Compound  Symmetry  System  Functional  Result
Cu3TeS3Cl  R3m, no. 160  -  GGA-PBEsol  theoretical E_g^dir 0.869 eV
FeNbSe4  P2/m  at 3 GPa  r2SCAN+rVV10  density of electronic states g(E) within roughly 0.2 eV on either side of the Fermi level 0.575 states/eV per atom; spin polarisation near the Fermi level 2.92 %; maximum atom-resolved spin moment 1.928 μB
Ag3Cu3Al2  Pm  -  PET-OMAD-S (machine-learned potential)  bulk modulus B 122 GPa
Cs3AuSe  P6_3/mmc, no. 194  -  GGA-PBEsol  volume per atom 52.5 Å³/atom
ZrVSiN  R3m  -  DFT-LDA  density of electronic states g(E) within roughly 0.2 eV on either side of the Fermi level 0.626 states/eV per atom; average v_F 3.299 10⁵ m/s
SnSiTe  P4/nmm, no. 129  -  PBE+D3(BJ)  density ρ 6.344 g/cc; mean distance to the closest neighbouring atom 2.886 Å; a 3.716 Å; unit cell dimension c 10.40 Å; mean distance d_avg of the 8 nearest atoms from the Sn site 3.015 Å
Eu2Nd3Ni2  C2/c, no. 15  -  PBE+U  volume per atom 29.6 Å³/atom
GaB2N2P  Amm2, no. 38  -  mBJ  effective mass of electrons 0.51 m_0
Pb2Si3C3Sn2  R3m, no. 160  at 12 GPa  DFT-LDA  a 3.125 Å; unit cell dimension c 56.08 Å; density ρ 8.108 g/cc; mean distance to the closest neighbouring atom 2.175 Å; minimum first-shell distance around C 1.802 Å; first-shell C bond distance (max.) 2.022 Å
CsYCr2O6  P4/mmm, no. 123  -  PET-OMat-S (machine-learned potential)  lowest optical phonon frequency at Γ (imaginary shown as negative) -130.6 1/cm
WTaS3Se  Pm, no. 6  -  LAK  theoretical electronic band gap 0.00 eV
AgMnO2  R-3m  -  GGA-PBEsol  volume per atom 11.2 Å³/atom
Ga3PAs2  P6_3mc, no. 186  -  GGA-PBEsol  theoretical electronic band gap 0.73 eV
FePtNi  P3m1, no. 156  under biaxial strain of -2% in the (0001) plane  GGA-PBEsol  a 2.588 Å; unit cell dimension c 6.333 Å; density ρ 14.00 g/cc; mean distance to the closest neighbouring atom 2.497 Å; minimum first-shell distance around Ni 2.451 Å; first-shell Ni bond distance (max.) 2.664 Å
α-SnO  P4/nmm, no. 129  (001)-plane biaxial strain: +2.4%, cell clamped out of plane  r2SCAN+D3(BJ)  strain energy per atom 10.90 meV per atom; avg. in-plane stress (+ = tension) 4.364 GPa
ScGaN2  R3m, no. 160  -  GGA-PBE  lowest optical phonon frequency at Γ (imaginary shown as negative) 125.5 1/cm